Computed values

- Sb4Se3Te3 in C2/m, (010) surface, 4.1 Å film: WC (remark: doubtful: it includes the strain energy of another functional's geometry) surface energy 0.34 J/m2
- In2AlPSb2 (010) surface in Cm, monoclinic, 4.4-Å-thick slab: DFT-PBEsol surface energy 0.47 J/m2